HSE06 band edges on the r2SCAN+rVV10 line-up run on (001)-oriented polar orthorhombic Hf₀.₅Zr₀.₅O₂ (space group Pca2_1) between short-circuited (110)-oriented tungsten electrodes, 8 cation planes thick, ordered alloy, bcc W strained to fit the film, abrupt single-domain model, polarization counted from cubic fluorite, with Ta in place of all the outermost cations and 1/2 O added for each outermost cation at its top interface, polarized away from the top interface (remark: this method missed its lab check) finished: electron barrier (interface that the polarization points away from) = 2.39 eV, electron barrier (interface that the polarization points toward) = 2.41 eV, hole barrier (interface that the polarization points away from) = 3.42 eV, hole barrier (interface that the polarization points toward) = 3.40 eV
TASK on r2SCAN+rVV10 geometries run on TiN/o-Hf₀.₅Zr₀.₅O₂/TiN stack in short circuit ((001)-oriented Pca2_1 film, Ti-terminated (111) electrodes), 8 cation planes thick, ordered alloy, at -1% biaxial strain, rock-salt TiN strained to fit the film, abrupt single-domain model, polarization counted from cubic fluorite (remark: the same calculation in HSE06 missed its lab check) finished: electron barrier (interface that the polarization points away from) = 1.28 eV, electron barrier (interface that the polarization points toward) = 1.13 eV, hole barrier (interface that the polarization points away from) = 4.10 eV, hole barrier (interface that the polarization points toward) = 4.25 eV
PBEsol on r2SCAN+rVV10 geometries run on NbN/o-Hf₀.₅Zr₀.₅O₂/NbN stack in short circuit ((001)-oriented Pca2_1 film, Nb-terminated (111) electrodes), thickness: 8 cation planes, alloy: ordered, electrodes: NbN (B1) strained to the film, model: abrupt single-domain, P reference: cubic fluorite (remark: the same calculation in HSE06 missed its lab check; an electrode reconstructed; a band edge may be pinned at the Fermi level) finished: electron barrier (interface that the polarization points away from) = 0.79 eV, electron barrier (interface that the polarization points toward) = 0.30 eV, hole barrier (interface that the polarization points away from) = 3.24 eV, hole barrier (interface that the polarization points toward) = 3.73 eV
HSE06 band edges on the r2SCAN+rVV10 line-up run on metal–ferroelectric–metal stack (P4mm BaTiO₃ (001) film, RuAl (001) electrodes with Ru termination, short-circuited), 17 cation layers, TiO₂-terminated, CsCl-type RuAl strained to match the film, abrupt interfaces, single domain (remark: this method missed its lab check; the electrode is strained by up to 5.9%; carriers spilled into the film in r2SCAN+rVV10, so barriers and fields reflect a pinned band edge, not the interface) finished: electron barrier (interface that the polarization points away from) = 0.99 eV, electron barrier (interface that the polarization points toward) = 0.32 eV, hole barrier (interface that the polarization points away from) = 2.32 eV, hole barrier (interface that the polarization points toward) = 3.00 eV
PBEsol on r2SCAN+rVV10 geometries run on Pt(110)/wz-AlN(0001)/Pt(110) heterostructure under short-circuit conditions, monodomain ferroelectric 8 cation layers thick, fcc Pt constrained to its in-plane lattice, abrupt interfaces (remark: the same calculation in HSE06 missed its lab check; an electrode reconstructed) finished: electron barrier (interface that the polarization points away from) = 3.04 eV, electron barrier (interface that the polarization points toward) = 2.90 eV, hole barrier (interface that the polarization points away from) = 1.18 eV, hole barrier (interface that the polarization points toward) = 1.31 eV
PBEsol with a finer k-mesh on r2SCAN+rVV10 geometries run on (111)-oriented polar orthorhombic Hf₀.₅Zr₀.₅O₂ (space group Pca2_1) between short-circuited (0001)-oriented cobalt electrodes, d = 6 cation planes, ordered cation sublattice, hcp Co strained to be commensurate with the film, one domain, abrupt junctions, P referred to the cubic fluorite parent phase (remark: the same calculation in HSE06 missed its lab check) finished: electron barrier (interface that the polarization points away from) = 1.39 eV, electron barrier (interface that the polarization points toward) = 1.38 eV, hole barrier (interface that the polarization points away from) = 2.63 eV, hole barrier (interface that the polarization points toward) = 2.65 eV
HSE06 band edges on the r2SCAN+rVV10 line-up run on capacitor at V = 0 (film: wurtzite Al₀.₆₇Sc₀.₃₃N (0001), both electrodes: NbN (111) with N termination), 8 cation layers thick, ordered alloy with minority cations in zigzag chains, rock-salt NbN strained to match the film, abrupt interfaces, single domain (remark: this method missed its lab check; the electrode is strained by up to 5.0%; an electrode reconstructed) finished: electron barrier (interface that the polarization points away from) = 1.97 eV, electron barrier (interface that the polarization points toward) = 1.87 eV, hole barrier (interface that the polarization points away from) = 2.28 eV, hole barrier (interface that the polarization points toward) = 2.38 eV
PBEsol on r2SCAN+rVV10 geometries run on w-AlN(0001) capacitor with VO₂-terminated SrVO₃(001) electrodes under short-circuit boundary conditions, 8 cation layers thick, cubic perovskite SrVO₃ strained to match the film, single domain with abrupt interfaces (remark: the same calculation in HSE06 missed its lab check; an electrode reconstructed; sensitive to spin) finished: electron barrier (interface that the polarization points away from) = 2.94 eV, electron barrier (interface that the polarization points toward) = 1.42 eV, hole barrier (interface that the polarization points away from) = 1.24 eV, hole barrier (interface that the polarization points toward) = 2.75 eV
PBEsol on r2SCAN+rVV10 geometries run on a shorted capacitor of polar (Pca21) Hf0.5Zr0.5O2 (001) between Mo(110) electrodes, 8 cation planes thick, ordered alloy, bcc Mo strained to fit the film, abrupt single-domain model, polarization counted from cubic fluorite, with Y in place of all the outermost cations and 1/2 O removed for each outermost cation at its top interface, polarized toward the top interface (remark: the same calculation in HSE06 missed its lab check) finished: electron barrier (interface that the polarization points away from) = 1.26 eV, electron barrier (interface that the polarization points toward) = 0.71 eV, hole barrier (interface that the polarization points away from) = 2.75 eV, hole barrier (interface that the polarization points toward) = 3.30 eV
RPBE on r2SCAN+rVV10 geometries run on short-circuited RhAl(110)/ZrO₂(001)/RhAl(110) capacitor with a ferroelectric Pca2_1 film, 8-cation-layer monodomain film, abrupt interfaces, CsCl-type RhAl electrodes strained to match, cubic fluorite as the polarization reference (remark: the same calculation in HSE06 missed its lab check) finished: electron barrier (interface that the polarization points away from) = 1.44 eV, electron barrier (interface that the polarization points toward) = 1.66 eV, hole barrier (interface that the polarization points away from) = 2.50 eV, hole barrier (interface that the polarization points toward) = 2.29 eV
TASK on r2SCAN+rVV10 geometries run on a shorted capacitor of polar (Pca21) ZrO2 (001) between Ir(111) electrodes, 8 cation planes thick, fcc Ir strained to fit the film, abrupt single-domain model, polarization counted from cubic fluorite (remark: the same calculation in HSE06 missed its lab check; the electrode is strained by up to 6.2%) finished: electron barrier (interface that the polarization points away from) = 3.02 eV, electron barrier (interface that the polarization points toward) = 2.72 eV, hole barrier (interface that the polarization points away from) = 2.11 eV, hole barrier (interface that the polarization points toward) = 2.41 eV
PBEsol in Quantum ESPRESSO on r2SCAN+rVV10 geometries run on short-circuited MoN(0001)/GaN(0001)/MoN(0001) capacitor with a wurtzite film and N-terminated electrodes, single-domain film of 8 cation layers, abrupt interfaces, NiAs-type MoN coherently strained to the film (remark: the same calculation in HSE06 missed its lab check; an electrode reconstructed; carriers spilled into the film in r2SCAN+rVV10, so barriers and fields reflect a pinned band edge, not the interface; in GaN, electron barriers came out too high and hole barriers too low) finished: electron barrier (interface that the polarization points away from) = -0.82 eV, electron barrier (interface that the polarization points toward) = 1.30 eV, hole barrier (interface that the polarization points away from) = 2.70 eV, hole barrier (interface that the polarization points toward) = 0.58 eV